Simulation summary

We ran r2SCAN on CaSc2TiO6 in R-3 and found that its calculated Eg^dir is 4.046 eV. When trigonal Ca₃S₂Se in P3̄m1 is calculated with PBEsol, the single-crystal elastic constant C13 is 37.29 GPa, the single-crystal elastic constant C33 is 99.90 GPa, the single-crystal elastic constant C44 is 47.06 GPa, the ν_VRH is 0.225, the aggregate compressional wave velocity VP is 5.954 km/s and the transverse sound velocity vt of the polycrystalline aggregate is 3.549 km/s. When AgAl7 in C2/m (on the lattice of CuAl7) is calculated with HSE06, the density of states N(E) averaged over approximately EF ± 0.2 eV is 0.297 states/eV per atom. When trigonal Al₉Sc₂Zr in P3̄m1 is calculated with PBEsol, the density of states N(E) averaged over approximately EF ± 0.4 eV is 0.342 states/eV per atom, the modulus of rigidity (Hill average) is 73.26 GPa, the modulus of elasticity (Hill average) is 175.9 GPa, the Γ-point frequency of the computational cell's topmost phonon branch is 337.7 cm-1, the ν_VRH is 0.201 and the aggregate compressional wave velocity VP is 7.504 km/s. When tetragonal Cl₅CuFr₂ in P4/mmm is calculated with HSE06, the formation energy is -1.22 eV per atom. We ran r2SCAN on monoclinic CoCu₁₀Pt in C2/m and found that its a-axis lattice constant is 7.319 Å, its length of lattice vector b is 7.239 Å, its c-axis lattice parameter is 5.676 Å, its crystallographic density Dx is 10.37 g/cm^3, its average nearest-neighbor distance is 2.523 Å and its lattice angle β of the conventional cell is 108.7 degrees. When zabuyelite (dilithium carbonate) is calculated with r2SCAN, the lowest q = 0 optical phonon frequency ν_opt (minus sign if imaginary) is 96.87 cm-1, the lattice thermal conductivity at room temperature, averaged over x, y and z is 6.905 W/m·K and the direction-averaged lattice contribution to the thermal conductivity at room temperature with every element isotopically pure is 6.956 W/m·K. Experimentally, it has a thermal conductivity of 1.463 W/(m K) (solid). We ran HSEsol+SOC on tetragonal PPd₃Y in I4mm and found that its atomic volume is 16.8 A^3/atom. We ran PET-OMAD-S (machine-learned potential) on Sc5C in R-3m and found that its formation energy is -0.21 eV per atom. When trigonal Co₂LaSn₂Zr in P3̄m1 (using the LaZrCo₂Ge₂ cell parameters) is calculated with MACE-MPA-0 (machine-learned potential), the lowest q = 0 optical phonon frequency ν_opt (minus sign if imaginary) is 121.4 cm-1. We ran GAM on monoclinic HfO₈Sn₃ in P2/m and found that its atomic volume is 12.7 A^3/atom. When C11b molybdenum digermanide is calculated with WC (remark: without LO-TO splitting), the ω_max(Γ) is 273 cm-1. When cubic Pt₇Sn in Fm3̄m is calculated with GFN1-xTB (tight binding), the atomic volume is 16.6 A^3/atom. When trigonal Ag₂CoInPd in P3m1 is calculated with PBEsol, the atomic volume is 17.5 A^3/atom. When tetragonal ordered Sc₀.₈Ga₀.₂N in I4/m is calculated with HSE06, the formation energy is -1.65 eV per atom. We ran SevenNet-l3i5 (machine-learned potential) on orthorhombic Al₃AuRu₂ in Cmmm and found that its lowest q = 0 optical phonon frequency ν_opt (minus sign if imaginary) is 73.58 cm-1.